Simulation summary

Task: estimate the r2SCAN with HSE06 band edges result for the Ni_Ga defect in GaAlP2 (No. 115).
Answer: no. of unpaired e⁻ (charge +1) 0.00, no. of unpaired e⁻ (charge 0) 3, no. of unpaired e⁻ (charge -1) 2 and no. of unpaired e⁻ (charge -2) 1